First-principles data

At the r2SCAN meta-GGA level, hexagonal PtMgPr (0001) [P-62m] (Pr₃Pt-terminated, with Mg₃Pt₂ beneath and, on the other side, Mg₃Pt₂-terminated, with Pr₃Pt beneath) shows a mean E_surf of 1.12 J m-2 and a tensile surface stress averaged over both faces and all in-plane directions of 1.0 N/m. At the r2SCAN meta-GGA level, cubic Al₁₆Ir₇Sc₆ (1 0 0) [Fm-3m] (terminated by half a plane of Al, with 4 Al and Sc beneath and, on the other side, terminated by half a plane of Al, with Sc₄Ir₃ beneath) shows a mean E_surf of 1.91 J m-2 and a tensile surface stress averaged over both faces and all in-plane directions of 1.8 N/m. At the r2SCAN meta-GGA level, the (10-11) surface of Hf3TiN4 [R-3m] (ending in Hf over Hf, N and N and, on the other side, ending in Hf over N and N) shows a mean E_surf of 2.77 J m-2 and a tensile surface stress averaged over both faces and all in-plane directions of 0.6 N/m. At the r2SCAN meta-GGA level, tetragonal Fe₂Ti₂Ba₂As₄O (0 0 1) [I4/mmm] (terminated by half a plane of Ba, with As and Ti₂O beneath and, on the other side, terminated by half a plane of Ba, with As and 2 Fe beneath) shows a mean E_surf of 0.65 J m-2 and a tensile surface stress averaged over both faces and all in-plane directions of -0.1 N/m.